monoclinic zirconium dioxide, defect pair of Sc incorporated on the Zr sublattice and Ge incorporated on the Zr sublattice, charge -1, atom: O with 1 Ge at 1.91 Å, 2 Zr at 2.22 to 2.26 Å and 1 Sc at 2.67 Å, 1.9 Å from the defect by DFT-r2SCAN → net Bader charge on O in the ground state -1.31 e, shift in the QTAIM atomic charge of O from its value in the defect-free crystal 0.05 e
glassy Ga2O3, Ga atom (neighbours O at 1.82, 1.97, 2.06 and 2.09 Å; H at 1.57 Å; nearest metal Ga at 3.12 Å; 1.57 Å from the defect) at an O vacancy holding one H (charge -1; as H on metal; the missing O was bonded to 3 Ga; nearest metals Ga at 1.4 Å, Ga at 1.7 Å, Ga at 2.1 Å, Ga at 3.1 Å and Ga at 3.5 Å) by HSE06 ΔSCF on r2SCAN geometries (remark: not checked against measurements; a learned potential made the glass; metals trap two of the electrons; without the cell's charged background, about 0.2 eV higher per unit of positive charge) → Ga 2p binding energy relative to the average for gallium in the defect-free film -0.66 eV
initially clean Ir(100) after adsorption of 27.2 F atoms per nm², periodic surface cell, 1.18 nm² in area by r2SCAN+rVV10 (remark: a rebuilt layer, which a real surface needn't reach) → initial-state mean Bader charge of the surface iridium atoms that go on to bond 1 added F 0.04 e, q_Ir from Bader analysis, averaged over surface Ir with 1 bonded added F, after modification 0.32 e, mean interatomic distance, prior to modification, along the Ir–Ir back bonds that stay intact, for surface Ir binding 1 added F 2.696 Å, mean bond distance from surface Ir carrying 1 added F to its back-bonded Ir neighbours, intact bonds, after modification 2.697 Å
elementary step CH3CH* + O* → CH3C* + OH* on Rh(100) by r2SCAN+rVV10//rev-vdW-DF2 (remark: the same calculation in rev-vdW-DF2 missed its lab check) → transition-state energy relative to the separately adsorbed reactants 0.80 eV
amorphous In-Ga mixed oxide with a molar In-to-Ga ratio of 1:1, O atom (neighbours Ga at 1.86 Å (which has 4 O), Ga at 1.93 Å (4 O), In at 2.15 Å (5 O); 2.95 Å from the defect) at an O vacancy with one H 3.2 Å away (charge 0; as H on metal; the missing O was bonded to 1 In and 2 Ga; the metals nearest to the vacant site are In at 1.6 Å, Ga at 2.0 Å, Ga at 2.7 Å, Ga at 3.5 Å and In at 3.7 Å) by HSE06 on r2SCAN geometries (remark: a learned potential made the glass; this form is never the stable one in HSE06) → local s spin magnetization inside the PAW sphere 0.005 electrons, l = 1 projected spin population in the atom's PAW augmentation sphere 0.053 electrons
amorphous In-Zn mixed oxide with a molar In-to-Zn ratio of 1:5, O atom (bonded to 1 In and 3 Zn; 3.54 Å from the defect) at interstitial H (charge +1; as a hydroxyl; nearest metals Zn at 2.2 Å, Zn at 2.4 Å, Zn at 2.6 Å, Zn at 2.7 Å and In at 2.8 Å) by HSE06 on r2SCAN geometries (remark: such values missed their lab check; a learned potential made the glass) → ¹⁷O quadrupolar coupling constant C_Q -3.12 MHz
polar orthorhombic Hf0.5Zr0.5O2 (space group Pca2_1) with 6.25% of the cations replaced by Ge and 6.25% by Ti, zero external stress, single Hf14Zr14Ge2Ti2O64 SQS cell, lowest-lying free (unconstrained) switching path found, 32-f.u. cell by DFT (LDA) (remark: not checked against measurements; may be too low; the saddle is unconfirmed) → switching barrier E_b 14.5 meV per formula unit
magnesium aluminate spinel (Fd-3m), Ni in an interstitial position by DFT-HSE06 (remark: a lower state may be missing; a charge may not be stable; the carriers may be the host's own; this method missed its lab check) → maximum stable charge state 3 e
ordered Hf0.5Zr0.5O2 (Pc), Rh incorporated on the Hf sublattice, polar orthorhombic polymorph, (001) planes occupied alternately by hafnium and zirconium, defect with net charge 0, electron spin 1/2 and symmetry close to C1 by DFT-HSE06 → integrated spin density summed over all Hf sites 0.00 electrons, integrated spin density summed over all O sites 0.27 electrons, integrated spin density summed over all Rh sites 0.71 electrons, integrated spin density summed over all Zr sites 0.01 electrons
amorphous Ga-Zn oxide (Ga:Zn = 5:1), O atom (bonded to 2 Ga and 1 Zn; 3.37 Å from the defect) at interstitial H (charge -1; as a hydroxyl; nearest metals Ga at 2.4 Å, Ga at 2.5 Å, Zn at 2.8 Å, Ga at 2.9 Å and Ga at 3.0 Å) by HSE06 on r2SCAN geometries (remark: such values missed their lab check; a learned potential made the glass; metals trap two of the electrons; includes a lasting rearrangement of the glass) → ¹⁷O quadrupolar coupling constant C_Q 5.91 MHz
bare rutile SnO2(110) slab, etch step CH2F2(g) → CH2F (on 1 O and 1 Sn) + F (on 1 Sn) (CH2F2 breaking its C-F bond), simulation box with 1.29 nm² in-plane area by r2SCAN+rVV10 (remark: sensitive to the slab's thickness; charges from the smooth valence density) → Σq_Bader (gas-derived atoms, TS) -0.03 e, combined Bader charge of the atoms originally in the gas phase, with the products still adsorbed -0.13 e
C substituting for Si, plus added H, near the SiO2/4H-SiC(11-20) interface, 4H-SiC side, 6.8 Å from interface no. 1 by DFT-r2SCAN (remark: one site in one model; shallow levels aren't counted) → q(E_F = E_VBM), 4H-SiC 1 e, stable charge q for a Fermi energy at the 4H-SiC conduction-band edge -1 e